Crystal; Symmetry; Case; Method; Remark; E_surf [J m⁻²]
YPtSb (1 1 0) surface; F-43m, No. 216; d_slab = 13.8 Å; LDA (VWN); doubtful: it includes the strain energy of another functional's geometry; 1.41